Calculated properties

monoclinic HfO2 (P21/c), Zr on Hf's site next to interstitial H, charge 0, spin 1/2, about C1 symmetry, nucleus: H with 1 O at 0.98 Å and 1 Zr at 2.34 Å, part of the defect, 2.34 Å from the atom with the most spin
functional: PBEsol on HSE06 geometries
remark: this charge is never the stable one
isotropic ¹H hyperfine coupling a: 7.64 MHz
axial ¹H hyperfine coupling b (A∥ = a + 2b): 2.67 MHz
net spin on the atom (in its Voronoi cell): 0.015 electrons

α-cristobalite SiO2(101) with a single-silanol density of 4.9 nm⁻², reaction O-Ta(NMe2)2(OH)2* + H2O → O-Ta(NMe2)(OH)3* + HNMe2 (co-reactant's ligand exchange; following O-H* + Ta(NMe2)5 → O-Ta(NMe2)4* + HNMe2 and then O-Ta(NMe2)4* + H2O → O-Ta(NMe2)3(OH)* + HNMe2 and then O-Ta(NMe2)3(OH)* + H2O → O-Ta(NMe2)2(OH)2* + HNMe2; the grafted Ta is bonded to one O and one OH of the surface), calculated in a cell of 1.63 square nanometers
functional: r²SCAN+rVV10
remark: charges from the smooth valence density
Bader charge of the reacting Ta atom at the transition state: 2.88 e
Bader charge of the reacting N atom at the transition state: -1.25 e

amorphous Ga2O3, Ga atom (bonded to 4 O at 1.82 to 1.85 Å), defect-free, quenched sample 6
functional: LAK on r²SCAN geometries
remark: such values missed their lab check; a learned potential made the glass
quadrupole coupling C_Q of ⁷¹Ga: -16.8 MHz